Computed values

PBEsol on HSE06 geometries gives La on Zr's site next to Ti on Hf's site in HfZrO4 (space group Pc) (polar orthorhombic phase, Hf and Zr in alternate (001) planes, charge 0, spin 1/2, about C1 symmetry, nucleus: Zr with 7 O at 2.03 to 2.29 Å, 2.17 Å from the atom with the most spin) (remark: a lower, rearranged state exists) a ⁹¹Zr nuclear quadrupole coupling constant (NQCC) of 34.5 MHz and a local spin population from Voronoi analysis of -0.011 electrons.

rev-vdW-DF2 gives the saddle-point configuration for an inward N hop at the Si-terminated IrSi(011) surface (axes b < a < c, the most weakly bound atom of an adsorbed layer of 5.1 N atoms/nm² (4 per cell), with the others left on the surface, between its most stable site on the surface and that up to 2.15 Å deep) (remark: the layer reconstructs the surface, and other reconstructions may be lower; a whole plane shifted sideways, so it may depend on the slab's size; the saddle leads to a state with another adatom moved) a lower frequency of the two N modes orthogonal to the reaction coordinate in a rigid host of 507 cm⁻¹ and a higher frequency of the two N modes orthogonal to the reaction coordinate in a rigid host of 757 cm⁻¹.

r2SCAN+rVV10 predicts that the reaction Ga(CH3)2* + H* → GaCH3* + CH4(g) (elimination from an adsorbed fragment; the group's CH3 leaves with the other site's H) at the two atoms of one dimer (Ge-Ga(CH3)2 and Ge-H) on silicon (001)-2x1 passivated with hydrogen except at the sites involved (2.36 nm² surface cell) (remark: not checked against measurements) has an energy of reaction including desorption of the gaseous product of 0.61 eV, an energy change to the adsorbed products, before desorption of 0.42 eV and an energy required to desorb the gaseous product of 0.19 eV.

r²SCAN predicts that an O atom (bonded to 1 In, 1 Ga and 1 Zn at 1.79 to 2.06 Å) in a-In–Ga–Zn–O with cation ratio In:Ga:Zn = 3:2:1 (defect-free, melt-quenched sample 6) (remark: such values missed their lab check; a learned potential made the glass; the sign means little, as η is near 1) has a ¹⁷O quadrupolar coupling constant C_Q of -3.49 MHz and a η_Q of 0.91.

r²SCAN predicts that interstitial H (H_i) in red copper oxide (Cu2O) (space group Pn-3m) (charge +1, Cs symmetry, local vibrational mode: the 6th highest of 6 found about its light atoms, mostly of atoms other than the defect's H, in a phonon gap) (remark: the structure may be metastable in r2SCAN) has a normalized kinetic energy distribution (KED) weight in the mode for a neighboring O atom 0.98 Å away from the defect's H of 0.57, a kinetic energy distribution (KED) fraction for one copper atom in the vicinity of the defect of 0.09, a KE(defect H)/KE(mode) of 0.04, a squared amplitude of the normalized mass-weighted eigenvector on a nearby O atom (larger value of 2 such atoms) of 0.02 and a normalised kinetic energy distribution (KED) weight of the O atom contributing less to the mode out of 2 nearby of 0.02.

rev-vdW-DF2 predicts that the step in which adsorbed H2O and adsorbed I react to give adsorbed HI and adsorbed OH on Pt(111) (remark: this method missed its lab check; probably too high; no saddle, and the path may rise further; the top lies below the separated reactants or products) has a peak energy of the proposed reaction pathway with respect to the separately adsorbed reactants of 2.17 eV.

PBEsol ΔSCF on r2SCAN+rVV10 geometries predicts that a Cl atom (in BCl2; bonded to B, and to Al of the surface) of the adsorbed product of the step BCl3 → BCl2* + Cl* on Al(111) (clean surface) (at a coverage of 0.91/nm²) (remark: not checked against measurements; the product may have lower forms) has a ΔBE(Cl 2p3/2) vs. Cl bonded to B in BCl3(g) (adsorbate-free surface work function Φ added) of -3.26 eV.

PBEsol on rescaled r2SCAN geometries gives a free-standing 1.48 nm thick (110) film of OsAl (space group Pm-3m) (7 atomic layers, 300 K, current along [1-10]) (remark: not checked against measurements) a ballistic-limit G/W (chemical potential shift Δμ = -0.2 eV) of 19.2 G₀/nm, a ballistic-limit G/W (chemical potential shift Δμ = -0.1 eV) of 18.4 G₀/nm, a ballistic-limit G/W (chemical potential shift Δμ = +0.1 eV) of 17.7 G₀/nm and a ballistic-limit G/W (chemical potential shift Δμ = +0.2 eV) of 16.3 G₀/nm.